First-principles data

Ga2NAs in #156, +1.5% equibiaxial strain in (11-20), other strain components zero / SevenNet-0 (machine-learned potential) / energy relative to the unstrained structure 3.115 meV/atom / direction-averaged in-plane stress σip (positive for tension) 1.812 GPa
Fe5Al4Si in #123 / PET-OMat-S (machine-learned potential) / formation enthalpy -0.38 eV per atom
LiAgIn2Se4 in #82 / HSE12s / directionally averaged hole effective mass (harmonic mean) 0.503 mₑ / G_Hill 15.57 GPa / aggregate Young's modulus Y (VRH) 41.33 GPa / elastic tensor component C11 51.63 GPa / elastic tensor component C12 32.05 GPa / elastic tensor component C13 34.75 GPa
YZrAl in #129 / hybrid DFT (HSE06) / calculated VBM–CBM gap 0.00 eV
Ca3N2 in #164 / evGW@r2SCAN / calculated VBM–CBM gap 3.09 eV; vs measured: Ca3N2 (α, anti-bixbyite, Ia-3): band gap = 1.55 eV
RbTlInNbTe4 in #23, in the unit cell of CsTlInNbTe4 / DFT (r2SCAN) / frequency of the lowest Γ-point optical mode (negative values denote imaginary frequencies) 19.90 1/cm / ⟨ε∞⟩ 7.760 / directionally averaged long-wavelength refractive index 2.786
Li3Sr3P2Sb in #189 / GW (G₀W₀@HSE06) / calculated direct gap Eg,dir 2.179 eV
TiIr7 in #225, (001) in-plane biaxial strain of +2% / hybrid DFT (HSE06) (remark: without LO-TO splitting) / highest optical phonon frequency at Γ 206 1/cm
Ba2Rh2Si3Ge3 in C2 / DFT (r2SCAN) / avg. distance from Ge to its 4 NNs 2.653 Å / avg. distance from Si to its 4 NNs 2.554 Å
TiAuIn in F-43m / DFT (r2SCAN) / formation enthalpy -0.39 eV per atom
Ca2MnI6 in #162 / r2SCAN+rVV10 / a-axis lattice constant 7.544 Å / c-axis length 6.956 Å / ρ 4.342 g cm⁻³ / mean nearest-neighbour (NN) spacing 2.976 Å
GaAlO3 in #148 / DFT (r2SCAN) (remark: without LO-TO splitting) / highest optical phonon frequency at Γ 731 1/cm